Simulation summary

At the HISS level, monoclinic Al2As4Ga3Sb [Cm, #8] shows a mean atomic volume of 24 Å³ per atom. According to r2SCAN+D3(BJ), hexagonal Ga2STe [P6_3mc, #186] (pressure: 1 GPa) has a mean atomic volume of 25 Å³ per atom. At the GFN1-xTB (tight binding) level, rhombohedral Pb3Se4Sn [R-3m, #166] shows a mean atomic volume of 25 Å³ per atom. At the HSE06 level, monoclinic Cd2HgMgTe4 [Cm, #8] shows a mean atomic volume of 35 Å³ per atom. According to PBEsol, rhombohedral MgSe2Sn [R-3m, #166] has a mean atomic volume of 24 Å³ per atom. At the BEEF-vdW level, Au3Cu5 [Cmmm] (at 9 GPa) shows a mean atomic volume of 14 Å³ per atom. At the r2SCAN level, monoclinic AlAu2InS2Se2 [C2, #5] shows a mean atomic volume of 25 Å³ per atom. According to r2SCAN, monoclinic AlS4W [C2/m, #12] has a mean atomic volume of 19 Å³ per atom.